First-principles data

Task: estimate the r2SCAN meta-GGA result for hexagonal TiTaCAs [P-6m2].
Answer: N_3d(EF) of Ti in states/(eV·Ti atom) 0.37, N_5d(EF) of Ta in states/(eV·Ta atom) 0.36, N_2p(EF) of C in states/(eV·C atom) 0.032, N_4s(EF) of As in states/(eV·As atom) 0.009 and N_4p(EF) of As in states/(eV·As atom) 0.049

Q: What does r2SCAN meta-GGA give for cubic LaMn4P12 [Im-3]?
A: The N_5d(EF) of La in states/(eV·La atom) is 0.18, the N_4f(EF) of La in states/(eV·La atom) is 0.069, the N_3d(EF) of Mn in states/(eV·Mn atom) is 0.73 and the N_3p(EF) of P in states/(eV·P atom) is 0.097.

Task: estimate the r2SCAN meta-GGA result for orthorhombic Hf2Zn2Ga [Cmmm].
Answer: N_5d(EF) of Hf in states/(eV·Hf atom) 0.73, N_3d(EF) of Zn in states/(eV·Zn atom) 0.018, N_4s(EF) of Ga in states/(eV·Ga atom) 0.009 and N_4p(EF) of Ga in states/(eV·Ga atom) 0.16

Task: estimate the r2SCAN meta-GGA result for tetragonal LaPt2P2 [I4/mmm].
Answer: N_5d(EF) of La in states/(eV·La atom) 0.15, N_4f(EF) of La in states/(eV·La atom) 0.059, N_5d(EF) of Pt in states/(eV·Pt atom) 0.11 and N_3p(EF) of P in states/(eV·P atom) 0.14

Q: What does r2SCAN meta-GGA give for monoclinic Ag6Te2Se [C2/m]?
A: The N_4d(EF) of Ag in states/(eV·Ag atom) is 0.003, the N_5s(EF) of Te in states/(eV·Te atom) is 0.00, the N_5p(EF) of Te in states/(eV·Te atom) is 0.017 and the N_4p(EF) of Se in states/(eV·Se atom) is 0.020.

Task: estimate the r2SCAN meta-GGA result for tetragonal CaRh2Ga2 [I4/mmm].
Answer: N_3d(EF) of Ca in states/(eV·Ca atom) 0.13, N_4d(EF) of Rh in states/(eV·Rh atom) 0.19, N_4s(EF) of Ga in states/(eV·Ga atom) 0.027 and N_4p(EF) of Ga in states/(eV·Ga atom) 0.29

Q: What does r2SCAN meta-GGA give for NdRhGe2 [Cmcm]?
A: The N_5d(EF) of Nd in states/(eV·Nd atom) is 0.60, the N_4d(EF) of Rh in states/(eV·Rh atom) is 0.40, the N_4s(EF) of Ge in states/(eV·Ge atom) is 0.048 and the N_4p(EF) of Ge in states/(eV·Ge atom) is 0.30.

Q: What does r2SCAN meta-GGA give for tetragonal TiWIr6 [P4/mmm]?
A: The N_3d(EF) of Ti in states/(eV·Ti atom) is 0.15, the N_5d(EF) of W in states/(eV·W atom) is 0.18 and the N_5d(EF) of Ir in states/(eV·Ir atom) is 0.29.

Q: What does r2SCAN meta-GGA give for trigonal NiIrSn2 [P-3m1]?
A: The N_3d(EF) of Ni in states/(eV·Ni atom) is 0.41, the N_5d(EF) of Ir in states/(eV·Ir atom) is 0.44, the N_5s(EF) of Sn in states/(eV·Sn atom) is 0.053 and the N_5p(EF) of Sn in states/(eV·Sn atom) is 0.31.

Q: What does r2SCAN meta-GGA give for tetragonal Ta4GeSi [P4/mcc]?
A: The N_5d(EF) of Ta in states/(eV·Ta atom) is 0.70, the N_4s(EF) of Ge in states/(eV·Ge atom) is 0.007, the N_4p(EF) of Ge in states/(eV·Ge atom) is 0.078 and the N_3p(EF) of Si in states/(eV·Si atom) is 0.050.

Task: estimate the r2SCAN meta-GGA result for rhombohedral Nb3V8Pt [R3m].
Answer: N_4d(EF) of Nb in states/(eV·Nb atom) 0.87, N_3d(EF) of V in states/(eV·V atom) 0.87 and N_5d(EF) of Pt in states/(eV·Pt atom) 0.64

Task: estimate the r2SCAN meta-GGA result for LaTiAlGe2 [I-4m2].
Answer: N_5d(EF) of La in states/(eV·La atom) 0.81, N_4f(EF) of La in states/(eV·La atom) 0.090, N_3d(EF) of Ti in states/(eV·Ti atom) 1.13, N_3p(EF) of Al in states/(eV·Al atom) 0.088, N_4s(EF) of Ge in states/(eV·Ge atom) 0.013 and N_4p(EF) of Ge in states/(eV·Ge atom) 0.13

Task: estimate the r2SCAN meta-GGA result for tetragonal MgAgZn2 [I-4m2].
Answer: N_4d(EF) of Ag in states/(eV·Ag atom) 0.026 and N_3d(EF) of Zn in states/(eV·Zn atom) 0.004

Task: estimate the r2SCAN meta-GGA result for Li2MgHg4Cd [R-3m].
Answer: N_5d(EF) of Hg in states/(eV·Hg atom) 0.008 and N_4d(EF) of Cd in states/(eV·Cd atom) 0.004

Task: estimate the r2SCAN meta-GGA result for NiCu5Ga2 [Pbam].
Answer: N_3d(EF) of Ni in states/(eV·Ni atom) 0.68, N_3d(EF) of Cu in states/(eV·Cu atom) 0.11, N_4s(EF) of Ga in states/(eV·Ga atom) 0.062 and N_4p(EF) of Ga in states/(eV·Ga atom) 0.49

Task: estimate the r2SCAN meta-GGA result for monoclinic Ce5AcN6 [C2/m].
Answer: N_5d(EF) of Ce in states/(eV·Ce atom) 0.27, N_4f(EF) of Ce in states/(eV·Ce atom) 1.75, N_6d(EF) of Ac in states/(eV·Ac atom) 0.34, N_5f(EF) of Ac in states/(eV·Ac atom) 0.067 and N_2p(EF) of N in states/(eV·N atom) 0.029